Computed values

C2CaO6Sn [R-3] was studied in HSE06 hybrid DFT, where its high-frequency relative permittivity equals 3.20, its lowest optical phonon frequency at Γ equals -24 1/cm and its highest Γ-point phonon frequency including LO–TO splitting equals 1566 1/cm.
MgSeTeZn [R3m] was studied in Boltzmann equation in r2SCAN+rVV10, where its proportion of κL due to wave-like phonon tunnelling at room temperature (Boltzmann equation, r2SCAN) equals 0.50 %, its lattice thermal conductivity anisotropy ratio κ_max/κ_min at room temperature (BTE, r2SCAN) equals 1.37, its κ_lat along the lowest-conductivity axis (T = 300 K, r2SCAN+rVV10) equals 11 W/mK, its r2SCAN Boltzmann-equation mean phonon linewidth relative to frequency at room temperature equals 0.87 % and its average lattice thermal conductivity at room temperature from the Boltzmann transport equation with r2SCAN equals 13.69 W/mK.
BiHfRh (111) [Pnma] was studied in r2SCAN+rVV10, where its electron work function equals 4.01 eV.
Within r2SCAN meta-GGA, SmTm9Bi2Pt2Sn7Ge2SiO42 [C2/m] is found to have a volume per atom of 12.0 A^3/atom.
Within Boltzmann equation in r2SCAN, BeSi4O9 [Cccm] (temperature: 300) is found to have an average lattice thermal conductivity at room temperature from the Boltzmann transport equation with r2SCAN of 6.65 W/mK, a lowest directional κL at room temperature (r2SCAN) of 5.59 W/mK, a κL,max/κL,min (r2SCAN, 300 K) of 1.4, a mean relative phonon linewidth at room temperature (r2SCAN) of 1.7 % and a proportion of κL due to wave-like phonon tunnelling at room temperature (Boltzmann equation, r2SCAN) of 13.83 %.
Within r2SCAN meta-GGA, NTi3 [P6322] is found to have a shear modulus G of 77 GPa and a modulus of elasticity of 201 GPa.
Within phonons alone in r2SCAN, at 300 K, DyGaTe [P-3m1] is found to have an electronic mean free path ℓ at room temperature calculated with r²SCAN of 6.8 nm.
F3P [R3m] was studied in HSE06+D3, where its volume per atom equals 26.5 A^3/atom.
Within r2SCAN meta-GGA, Al5CrCu2Mn4Si6 [P4mm] is found to have a volume per atom of 12.0 A^3/atom.
Within r2SCAN meta-GGA, As2Ga3LiSe2 [P-4m2] is found to have a r2SCAN electronic dielectric constant of 7.81.
Within HSE06 hybrid DFT, BaF4Pd [I4/mcm] is found to have a theoretical VBM–CBM gap of 3.79 eV.
Mo2O6Sn [P21/c] was studied in r2SCAN+U, where its volume per atom equals 11.8 A^3/atom.
Be5CdTe6 [P31m] was studied in HSE06 hybrid DFT, where its volume per atom equals 24.1 A^3/atom.
BaTe3Y2 [P-3m1] was studied in r2SCAN+rVV10, where its E_form equals -1.72 eV atom⁻¹.
GeO4Ti [I41md] (temperature: 300) was studied in Boltzmann equation in PET-MAD, on a structure that the potential relaxed and DFT didn't, where its isotropic average of the lattice thermal conductivity κl at room temperature from MLP-based BTE calculations equals 8.92 W/mK, its MLIP-BTE lattice thermal conductivity κL in the best-conducting direction at room temperature equals 10.64 W/mK, its Boltzmann-transport lattice thermal conductivity κl along the poorest-conducting direction at room temperature from a machine-learned force field equals 8.06 W/mK, its MLIP-based Boltzmann-transport lattice thermal conductivity anisotropy (highest/lowest direction) at room temperature equals 1.32, its average isotopically pure lattice thermal conductivity at room temperature (BTE, machine-learning potential) equals 8.99 W/mK and its phonon ⟨Γ/ω⟩ at room temperature (MLIP, BTE) equals 3.31 %.
In2Mo3N6Zn [R3m] was studied in r2SCAN+rVV10, where its ratio of the two largest principal plasma energies (smaller/larger) equals 1, its flat-surface absorptance averaged over the solar spectrum equals 59 %, its daylight transmittance at a film thickness of 10 nm equals 34 %, its −ε1/ε2 at 633 nm equals 0.00, its R at 633 nm equals 35 % and its reflectance contrast between polarisations at 633 nm equals 17 points.
Within r2SCAN, without spin-orbit coupling, over all directions, MgZn7Se8 [F-43m] is found to have a me* of 0.14 m0.
CdGaAsSe [R3m] was studied in r2SCAN+rVV10, where its shear modulus G equals 28 GPa and its modulus of elasticity equals 74 GPa.
Within r2SCAN+rVV10, As2InK2Rb [Ibam] is found to have a ρ_calc of 3.42 g cm⁻³, an energy above the lowest-energy combination of other phases of 26 meV per atom and an atomisation energy per atom of 2.49 eV atom⁻¹.
Ti3Fe4SiTe2 [P3m1] was studied in r2SCAN+rVV10, where its E_form equals -0.40 eV atom⁻¹.
Within r2SCAN+U, O4SbV [I41md] is found to have a largest atomic magnetic moment of 1.53 Bohr magnetons, a net magnetization of 0.35 T and a min(E_non-FM) − EFM of 2 meV per magnetic atom.
Re2B3 [R-3m] was studied in r2SCAN+rVV10, where its volume per atom equals 9.6 A^3/atom.
Within HSE06 hybrid DFT, AlF2O6V3 [C2/m] is found to have a phonon mean-free-path at a normalised accumulated thermal conductivity of 0.5 at room temperature (Peierls–Boltzmann equation, HSE06) of 63.1 nm and a 4-phonon scattering normalised by total scattering for heat-transporting modes at room temperature (phonon Boltzmann equation, HSE06 hybrid DFT) of 3.3 %.
Within r2SCAN+DMFT at 600 K with no U on the anions, paramagnetic, from the conductivity under 0.5 eV, OV [C2/m] is found to have a DMFT plasma frequency from the optical conductivity below 0.5 eV of 3.03 eV.